## Ca2CuGa3Al4 (C222), mercury atom occupying a gallium lattice site (Hg_Ga) (5-fold site), 1 in 9
r²SCAN results
length of lattice vector a: 5.900 Å
cell length b: 5.910 Å
lattice parameter c: 11.12 Å
⟨d⟩ from the doped site to its 5 NNs: 2.670 Å
change in average atomic volume: 0.856 %

## LaYIn6 (P4/mmm), potassium atom occupying a lanthanum lattice site (K_La), 1 in 4
r²SCAN results
length of lattice vector a: 4.705 Å
lattice parameter c: 9.378 Å
⟨d⟩ from the doped site to its 12 NNs: 3.338 Å
change in average atomic volume: 0.399 %